Simulation summary

Crystal & Space group & System & Method & Result \\
\hline
orthorhombic intermetallic LaPdAu & Cmcm & 197Au Mössbauer spectrum & r²SCAN & gold quadrupole splitting Δ -1.48 mm/s; V$_{zz}$ at the Au nucleus -13.9 ×10²¹ V/m²; electric field gradient asymmetry η at the gold nucleus 0.12 \\
tetragonal intermetallic Hf$_{2}$ZrIr & P4/mmm & 193Ir Mössbauer spectrum & r²SCAN & iridium quadrupole splitting Δ -1.92 mm/s; V$_{zz}$ at the Ir nucleus -12.4 ×10²¹ V/m²; electric field gradient asymmetry η at the iridium nucleus 0.00 \\
monoclinic LaIrF$_{7}$ (lanthanum iridium fluoride) & P2$_{1}$/c & 193Ir Mössbauer spectrum & r²SCAN & iridium quadrupole splitting Δ -6.72 mm/s; V$_{zz}$ at the Ir nucleus -43.6 ×10²¹ V/m²; electric field gradient asymmetry η at the iridium nucleus 0.04 \\
tetragonal intermetallic PdAuZnAl & P4mm & 197Au Mössbauer spectrum & r²SCAN & gold quadrupole splitting Δ -0.55 mm/s; V$_{zz}$ at the Au nucleus -5.19 ×10²¹ V/m²; electric field gradient asymmetry η at the gold nucleus 0.00 \\